First-principles data

CuAgCo6Ta4 (#8) was studied in DFT (r2SCAN), where its electronic density of states near the Fermi level (within about 0.4 eV) equals 1.157 states/eV per atom. Within DFT (PBE), NbVO4 (#4) (ISPIN = 1) is found to have an electronic density of states near the Fermi level (within about 0.4 eV) of 0.754 states/eV per atom and a total energy referenced to the ferromagnetically initialised calculation of 364.8 meV per V atom. NbHf5N6 (#164) was studied in DFT-LDA, where its electronic density of states near the Fermi level (within about 0.4 eV) equals 0.308 states/eV per atom. Pb2Si2CGe3 (#35) was studied in r2SCAN+rVV10, where its electronic density of states near the Fermi level (within about 0.4 eV) equals 0.068 states/eV per atom. SnMo3S4Se4 (#25) (-0.75% biaxial strain parallel to (010)) was studied in GFN1-xTB (tight binding) (remark: doubtful: it relaxed to a cell whose proportions differ from the given one's by over 8%), where its electronic density of states near the Fermi level (within about 0.4 eV) equals 0.283 states/eV per atom, its strain energy per atom equals 1.077 meV/atom and its half-trace of the in-plane stress tensor (compression negative) equals -1.214 GPa. Co7Si4 (#187) was studied in WC, where its electronic density of states near the Fermi level (within about 0.4 eV) equals 1.037 states/eV per atom, its spin polarization P close to the Fermi level equals -18.76 % and its maximum local spin moment equals 0.821 Bohr magnetons. CaRuO3 (calcium ruthenium trioxide) (#74) was studied in DFT (PBEsol), where its electronic density of states near the Fermi level (within about 0.4 eV) equals 0.631 states/eV per atom, its spin polarization P close to the Fermi level equals -17.44 % and its maximum local spin moment equals 0.745 Bohr magnetons. Within DFT (PBEsol), HgSTe4 (#59) (external pressure of 1.5 GPa) (remark: doubtful) is found to have an electronic density of states near the Fermi level (within about 0.4 eV) of 0.454 states/eV per atom.